Calculated properties

formula; case; method; remark; result
intermediate in the aqueous cleavage of the Si-H bond of Si(OH)-H on an edge of a ten-atom cage cut from silicon and capped with H, as on a (100) face (a cluster model of silicon) by HF2⁻; "3 further explicit waters, etchant at 1 mol/L, associative path; at this point: adduct"; B3LYP-D4/C-PCM; -; "Si-H distance (bond to the leaving group) 1.483 Å; Si-F distance (new bond) 1.820 Å; angle between the new bond and the bond to the leaving group 87 degrees"
low-density amorphous InGaZnO4 (4.75 g/cm³); O atom (bonded to 1 In, 1 Ga and 1 Zn at 1.80 to 2.06 Å), defect-free, quenched sample 4; r2SCAN with semicore states; "such values missed their lab check; a learned potential made the glass"; quadrupole coupling C_Q of ¹⁷O 4.28 MHz